Computed values

| compound | symmetry | case | functional | remark | initial-state Si 2p binding-energy shift from the perfect crystal (one atom 1.4 Å from the defect's centre) [eV] | initial-state Si 2p binding-energy shift from the perfect crystal (mean over 2 atoms 2.8 Å from the defect's centre) [eV] | initial-state Si 2p binding-energy shift from the perfect crystal (one atom 3.0 Å from the defect's centre) [eV] | initial-state Si 2p binding-energy shift from the perfect crystal (mean over 2 atoms 3.3 Å from the defect's centre) [eV] | initial-state Si 2p binding-energy shift from the perfect crystal (one atom 3.5 Å from the defect's centre) [eV] | initial-state Si 2p binding-energy shift from the perfect crystal (mean over 2 atoms 3.6 Å from the defect's centre) [eV] |
|---|---|---|---|---|---|---|---|---|---|---|
| diamond cubic Si | Fd-3m | oxygen-sulfur pair (O_{i}–S_{Si}), net charge +2 e | DFT (r2SCAN) | such values missed their lab check; one k-point can split like atoms by about 0.3 eV; the frozen core may make Si's shifts 10 to 20% too large | 1.92 | 1.65 | 0.88 | 0.55 | 1.50 | 0.69 |